* amorphous Si73Al22Ca5 oxide: r2SCAN+rVV10 (remark: a learned potential made the glass) mean Z*_Al 2.64 e, mean Z*_Ca 2.34 e, mean Z*_O -1.65 e, mean Z*_Si 3.18 e
* amorphous Zr77Y23 oxide: r2SCAN+rVV10 (remark: a learned potential made the glass) mean Z*_O -2.54 e, mean Z*_Y 3.93 e, mean Z*_Zr 5.04 e